Computed values

Compound & System & Functional & Remark & Result \\
\hline
Rh 5-mer on Si(111) with a complete CH$_3$ termination of one CH$_3$ on every top Si atom & lowest form found, unreacted with the surface & GGA-PBEsol & the same calculation in r2SCAN+rVV10 missed its lab check; may include a change of the surface itself; an atom lies within the surface; includes the cost of raising sunken adatoms to the surface & −E$_{form}$ per atom of the adsorbed cluster, relative to isolated adatoms (positive = stable) -1.95 eV \\
a 6-atom W cluster on bare TiN(111), ending in Ti & lowest form found, unreacted with the surface & r2SCAN+rVV10 & this method missed its lab check; a larger cell may hold a lower, longer shape; the program warned about an electronic state; the slab's magnetism may be an artefact & −E$_{form}$ per atom of the adsorbed cluster, relative to isolated adatoms (positive = stable) 1.38 eV; adatom detachment energy (one atom, final state an isolated adatom) 1.89 eV \\
6-atom Ta cluster on α-cristobalite SiO$_2$(101) at 4.9 F nm⁻² & lowest form found, unreacted with the surface & r2SCAN+rVV10 & this method missed its lab check; rests on an intact structure that is metastable against reacting with the surface & −E$_{form}$ per atom of the adsorbed cluster, relative to isolated adatoms (positive = stable) 4.92 eV; excess energy per atom relative to the bulk metal 3.16 eV; E$_b$/n relative to isolated gas-phase atoms (positive = bound) 5.14 eV; fragmentation energy, N → 4 + 2 atoms, both fragments adsorbed 6.81 eV; fragmentation energy, N → 3 + 3 atoms, both fragments adsorbed 7.16 eV \\